Formula, Case, Theory, Result
an isolated pair of neutral Ga and Au atoms, "lowest electronic state found, spin-unrestricted", scalar-relativistic r2SCAN, ⟨S^2⟩ at 0.8 Å separation 2.01; ⟨S^2⟩ at 0.9 Å separation 2.01; ⟨S^2⟩ at 1 Å separation 2.01; ⟨S^2⟩ at 1.1 Å separation 2.01; ⟨S^2⟩ at 1.2 Å separation 2.01; ⟨S^2⟩ at 1.3 Å separation 0.00
an isolated pair of neutral Xe and Bi atoms, "lowest electronic state found, spin-unrestricted", scalar-relativistic r2SCAN, ⟨S^2⟩ at 0.9 Å separation 1.76; ⟨S^2⟩ at 1 Å separation 0.76; ⟨S^2⟩ at 1.1 Å separation 0.76; ⟨S^2⟩ at 1.2 Å separation 0.76; ⟨S^2⟩ at 1.3 Å separation 0.76; ⟨S^2⟩ at 1.4 Å separation 0.76
fluorine–antimony neutral-atom pair in isolation, lowest-energy spin-unrestricted solution found, scalar-relativistic r2SCAN, ⟨S^2⟩ at 1.1 Å separation 2.01; ⟨S^2⟩ at 1.2 Å separation 2.01; ⟨S^2⟩ at 1.3 Å separation 2.01; ⟨S^2⟩ at 1.4 Å separation 2.01; ⟨S^2⟩ at 1.5 Å separation 2.01; ⟨S^2⟩ at 1.6 Å separation 2.01
neon–barium neutral-atom pair in isolation, lowest-energy spin-unrestricted solution found, scalar-relativistic r2SCAN, ⟨S^2⟩ at 3.25 Å separation 0.00; ⟨S^2⟩ at 3.5 Å separation 0.00
calcium–xenon neutral-atom pair in isolation, lowest-energy spin-unrestricted solution found, scalar-relativistic r2SCAN, ⟨S^2⟩ at 0.25 Å separation 2.01; ⟨S^2⟩ at 0.3 Å separation 2.78; ⟨S^2⟩ at 0.35 Å separation 2.01; ⟨S^2⟩ at 0.4 Å separation 2.01; ⟨S^2⟩ at 0.45 Å separation 0.00; ⟨S^2⟩ at 0.5 Å separation 0.00
chlorine–chromium neutral-atom pair in isolation, lowest-energy spin-unrestricted solution found, scalar-relativistic r2SCAN, ⟨S^2⟩ at 0.2 Å separation 0.78; ⟨S^2⟩ at 0.25 Å separation 0.78; ⟨S^2⟩ at 0.3 Å separation 0.77; ⟨S^2⟩ at 0.35 Å separation 0.76; ⟨S^2⟩ at 0.4 Å separation 3.75; ⟨S^2⟩ at 0.45 Å separation 0.75
an isolated pair of neutral Ne and Co atoms, "lowest electronic state found, spin-unrestricted", scalar-relativistic r2SCAN, ⟨S^2⟩ at 0.45 Å separation 0.78; ⟨S^2⟩ at 0.5 Å separation 0.77; ⟨S^2⟩ at 0.6 Å separation 0.76; ⟨S^2⟩ at 0.7 Å separation 0.78; ⟨S^2⟩ at 0.8 Å separation 0.76; ⟨S^2⟩ at 0.9 Å separation 0.76
aluminum–selenium neutral-atom pair in isolation, lowest-energy spin-unrestricted solution found, scalar-relativistic r2SCAN, ⟨S^2⟩ at 0.5 Å separation 0.75; ⟨S^2⟩ at 0.7 Å separation 0.76; ⟨S^2⟩ at 0.8 Å separation 0.76; ⟨S^2⟩ at 0.9 Å separation 0.76; ⟨S^2⟩ at 1 Å separation 0.76; ⟨S^2⟩ at 1.1 Å separation 0.76
bromine–tin neutral-atom pair in isolation, lowest-energy spin-unrestricted solution found, scalar-relativistic r2SCAN, ⟨S^2⟩ at 0.3 Å separation 3.75; ⟨S^2⟩ at 0.35 Å separation 0.76; ⟨S^2⟩ at 0.4 Å separation 0.75; ⟨S^2⟩ at 0.45 Å separation 1.75; ⟨S^2⟩ at 0.5 Å separation 3.84; ⟨S^2⟩ at 0.6 Å separation 0.75
an isolated pair of neutral Cu and Zr atoms, "lowest electronic state found, spin-unrestricted", scalar-relativistic r2SCAN, ⟨S^2⟩ at 0.25 Å separation 0.75; ⟨S^2⟩ at 0.3 Å separation 0.76; ⟨S^2⟩ at 0.35 Å separation 0.75; ⟨S^2⟩ at 0.4 Å separation 0.75; ⟨S^2⟩ at 0.45 Å separation 0.76; ⟨S^2⟩ at 0.5 Å separation 0.76
an isolated pair of neutral He and La atoms, "lowest electronic state found, spin-unrestricted", scalar-relativistic r2SCAN, ⟨S^2⟩ at 2.4 Å separation 3.75; ⟨S^2⟩ at 2.6 Å separation 3.75; ⟨S^2⟩ at 2.8 Å separation 3.75; ⟨S^2⟩ at 3 Å separation 3.75; ⟨S^2⟩ at 3.25 Å separation 3.75
nitrogen–xenon neutral-atom pair in isolation, lowest-energy spin-unrestricted solution found, scalar-relativistic r2SCAN, ⟨S^2⟩ at 0.2 Å separation 0.75; ⟨S^2⟩ at 0.25 Å separation 0.75; ⟨S^2⟩ at 0.3 Å separation 0.75; ⟨S^2⟩ at 0.35 Å separation 0.75; ⟨S^2⟩ at 0.4 Å separation 0.75; ⟨S^2⟩ at 0.45 Å separation 0.75
copper–hafnium neutral-atom pair in isolation, lowest-energy spin-unrestricted solution found, scalar-relativistic r2SCAN, ⟨S^2⟩ at 0.35 Å separation 3.76; ⟨S^2⟩ at 0.4 Å separation 3.86; ⟨S^2⟩ at 0.45 Å separation 3.77; ⟨S^2⟩ at 0.5 Å separation 3.76; ⟨S^2⟩ at 0.6 Å separation 8.75; ⟨S^2⟩ at 0.7 Å separation 8.75
fluorine–zirconium neutral-atom pair in isolation, lowest-energy spin-unrestricted solution found, scalar-relativistic r2SCAN, ⟨S^2⟩ at 0.15 Å separation 0.75; ⟨S^2⟩ at 0.2 Å separation 0.75; ⟨S^2⟩ at 0.25 Å separation 0.75; ⟨S^2⟩ at 0.3 Å separation 0.75; ⟨S^2⟩ at 0.35 Å separation 0.75; ⟨S^2⟩ at 0.4 Å separation 0.75
an isolated pair of neutral Al and Cd atoms, "lowest electronic state found, spin-unrestricted", scalar-relativistic r2SCAN, ⟨S^2⟩ at 0.5 Å separation 0.76; ⟨S^2⟩ at 0.6 Å separation 0.76; ⟨S^2⟩ at 0.7 Å separation 0.76; ⟨S^2⟩ at 0.8 Å separation 3.76; ⟨S^2⟩ at 0.9 Å separation 3.76; ⟨S^2⟩ at 1 Å separation 3.75
barium–rhenium neutral-atom pair in isolation, lowest-energy spin-unrestricted solution found, scalar-relativistic r2SCAN, ⟨S^2⟩ at 1.5 Å separation 0.75; ⟨S^2⟩ at 1.6 Å separation 0.75; ⟨S^2⟩ at 1.8 Å separation 0.76; ⟨S^2⟩ at 2 Å separation 3.82; ⟨S^2⟩ at 2.2 Å separation 3.88; ⟨S^2⟩ at 2.4 Å separation 3.91
an isolated pair of neutral Li and Mg atoms, "lowest electronic state found, spin-unrestricted", scalar-relativistic r2SCAN, ⟨S^2⟩ at 0.25 Å separation 3.75; ⟨S^2⟩ at 0.3 Å separation 3.75; ⟨S^2⟩ at 0.35 Å separation 3.75; ⟨S^2⟩ at 0.4 Å separation 0.85; ⟨S^2⟩ at 0.45 Å separation 0.80; ⟨S^2⟩ at 0.5 Å separation 0.78
argon–iron neutral-atom pair in isolation, lowest-energy spin-unrestricted solution found, scalar-relativistic r2SCAN, ⟨S^2⟩ at 3 Å separation 6.02
an isolated pair of neutral Na and Xe atoms, "lowest electronic state found, spin-unrestricted", scalar-relativistic r2SCAN, ⟨S^2⟩ at 2 Å separation 0.75; ⟨S^2⟩ at 2.2 Å separation 0.75; ⟨S^2⟩ at 2.4 Å separation 0.75; ⟨S^2⟩ at 2.6 Å separation 0.75; ⟨S^2⟩ at 2.8 Å separation 0.75; ⟨S^2⟩ at 3 Å separation 0.75
helium–vanadium neutral-atom pair in isolation, lowest-energy spin-unrestricted solution found, scalar-relativistic r2SCAN, ⟨S^2⟩ at 0.6 Å separation 3.76; ⟨S^2⟩ at 0.7 Å separation 3.77; ⟨S^2⟩ at 0.8 Å separation 3.77; ⟨S^2⟩ at 0.9 Å separation 3.77; ⟨S^2⟩ at 1 Å separation 3.78; ⟨S^2⟩ at 1.1 Å separation 8.75
phosphorus–strontium neutral-atom pair in isolation, lowest-energy spin-unrestricted solution found, scalar-relativistic r2SCAN, ⟨S^2⟩ at 0.5 Å separation 3.76; ⟨S^2⟩ at 0.6 Å separation 0.75; ⟨S^2⟩ at 0.7 Å separation 3.76; ⟨S^2⟩ at 0.8 Å separation 3.76; ⟨S^2⟩ at 0.9 Å separation 0.75; ⟨S^2⟩ at 1 Å separation 0.75
phosphorus–silver neutral-atom pair in isolation, lowest-energy spin-unrestricted solution found, scalar-relativistic r2SCAN, ⟨S^2⟩ at 0.25 Å separation 2.01; ⟨S^2⟩ at 0.3 Å separation 2.01; ⟨S^2⟩ at 0.35 Å separation 0.00; ⟨S^2⟩ at 0.4 Å separation 0.00; ⟨S^2⟩ at 0.45 Å separation 0.00; ⟨S^2⟩ at 0.5 Å separation 0.00
hydrogen–silicon neutral-atom pair in isolation, lowest-energy spin-unrestricted solution found, scalar-relativistic r2SCAN, ⟨S^2⟩ at 1.2 Å separation 0.76
an isolated pair of neutral Ar and Se atoms, "lowest electronic state found, spin-unrestricted", scalar-relativistic r2SCAN, ⟨S^2⟩ at 1.8 Å separation 0.00; ⟨S^2⟩ at 2 Å separation 0.00; ⟨S^2⟩ at 2.2 Å separation 0.00; ⟨S^2⟩ at 2.4 Å separation 2.01; ⟨S^2⟩ at 2.6 Å separation 2.01; ⟨S^2⟩ at 2.8 Å separation 2.01
an isolated pair of neutral Ru atoms, "lowest electronic state found, spin-unrestricted", scalar-relativistic r2SCAN, ⟨S^2⟩ at 0.7 Å separation 12; ⟨S^2⟩ at 0.8 Å separation 6.03; ⟨S^2⟩ at 0.9 Å separation 6.03; ⟨S^2⟩ at 1 Å separation 6.03; ⟨S^2⟩ at 1.1 Å separation 2.01; ⟨S^2⟩ at 1.2 Å separation 2.01
cadmium–tantalum neutral-atom pair in isolation, lowest-energy spin-unrestricted solution found, scalar-relativistic r2SCAN, ⟨S^2⟩ at 0.9 Å separation 8.76; ⟨S^2⟩ at 1 Å separation 8.76; ⟨S^2⟩ at 1.1 Å separation 8.76; ⟨S^2⟩ at 1.2 Å separation 8.76; ⟨S^2⟩ at 1.3 Å separation 8.76; ⟨S^2⟩ at 1.4 Å separation 8.76
an isolated pair of neutral Cl and Rb atoms, "lowest electronic state found, spin-unrestricted", scalar-relativistic r2SCAN, ⟨S^2⟩ at 1.8 Å separation 0.00; ⟨S^2⟩ at 2 Å separation 0.00; ⟨S^2⟩ at 2.2 Å separation 0.00
fluorine–magnesium neutral-atom pair in isolation, lowest-energy spin-unrestricted solution found, scalar-relativistic r2SCAN, ⟨S^2⟩ at 0.9 Å separation 0.76; ⟨S^2⟩ at 1 Å separation 0.75; ⟨S^2⟩ at 1.1 Å separation 0.75; ⟨S^2⟩ at 1.2 Å separation 0.75; ⟨S^2⟩ at 1.3 Å separation 0.75; ⟨S^2⟩ at 1.4 Å separation 0.75
iodine–bismuth neutral-atom pair in isolation, lowest-energy spin-unrestricted solution found, scalar-relativistic r2SCAN, ⟨S^2⟩ at 0.9 Å separation 2.02; ⟨S^2⟩ at 1 Å separation 2.02; ⟨S^2⟩ at 1.1 Å separation 2.02; ⟨S^2⟩ at 1.2 Å separation 2.02; ⟨S^2⟩ at 1.3 Å separation 2.01; ⟨S^2⟩ at 1.4 Å separation 2.01
helium–selenium neutral-atom pair in isolation, lowest-energy spin-unrestricted solution found, scalar-relativistic r2SCAN, ⟨S^2⟩ at 1.3 Å separation 0.00; ⟨S^2⟩ at 1.4 Å separation 0.00; ⟨S^2⟩ at 1.5 Å separation 0.00; ⟨S^2⟩ at 1.6 Å separation 0.00; ⟨S^2⟩ at 1.8 Å separation 2.01; ⟨S^2⟩ at 2 Å separation 2.01
an isolated pair of neutral Pd and Lu atoms, "lowest electronic state found, spin-unrestricted", scalar-relativistic r2SCAN, ⟨S^2⟩ at 1.4 Å separation 0.76; ⟨S^2⟩ at 1.5 Å separation 0.76; ⟨S^2⟩ at 1.6 Å separation 0.76; ⟨S^2⟩ at 1.8 Å separation 0.77; ⟨S^2⟩ at 2 Å separation 0.77; ⟨S^2⟩ at 2.2 Å separation 0.77
carbon–lanthanum neutral-atom pair in isolation, lowest-energy spin-unrestricted solution found, scalar-relativistic r2SCAN, ⟨S^2⟩ at 1.6 Å separation 0.75